Formula	Symmetry	Theory	Remark	Result
KAlSbH	R3m	WC	-	hole mass (harmonic mean over directions) 0.259 m_e; shear modulus (Hill average) 16.05 GPa; Young's modulus (Hill average) 40.29 GPa; elastic constant C11 65.68 GPa; elastic constant C12 22.90 GPa
L21 MnRh₂Al	-	HISS	-	volume 13.7 Å³/atom
BeHg₃S₄ (beryllium mercury sulfide)	I-42m	PET-OMAD-S (machine-learned potential)	-	formation energy -0.40 eV/atom
Cs₄AuBr₂Cl	P2/m	DFT (r2SCAN)	-	calculated band gap 3.73 eV
L12 Cu₃Al	-	DFT (LDA)	-	volume 11.5 Å³/atom
intermetallic BaSn₂	Pnma	DFT (LDA)	doubtful: the gap is so narrow that the bands may be crossed or inverted	calculated band gap 0.09 eV
GaB₃N₄	Pm	PET-MAD-S 1.6 (machine-learned potential)	-	volume 7.8 Å³/atom
AgSb₃ (silver antimonide)	P4/mmm	SG4	-	formation energy 0.13 eV/atom
ordered Si₀.₅Ge₀.₅	I2₁2₁2₁	DFT (r2SCAN)	-	volume 21.4 Å³/atom
Ca₄AsSbO	I4mm	evGW@r²SCAN	-	calculated band gap 2.63 eV
Sr₂TeCl₂	P-3m1	TASK	-	mean electron effective mass 0.54 m_e
LaFBrI	R3m	HSE06+D3	-	lattice constant a 4.247 Å; lattice constant c 22.89 Å; density 5.081 g/cm³; mean distance to the nearest neighbour 2.835 Å